Q: What does r2SCAN give for the (0001) surface of Hf5In2B8 [P-6m2]?
A: The work function Φ is 4.0 eV.

Q: What does r2SCAN give for Na8GdGa5Ge6O24(BH4)2 [P-4]?
A: The atomic volume is 14 Å³/atom.

Q: What does r2SCAN give for the (110) facet of ZnGa2SnN4 [Pmn21]?
A: The γ_surf is 1.6 J m-2.

Q: What does r2SCAN give for NdZrSb [I4/mmm]?
A: The B0 is 79 GPa.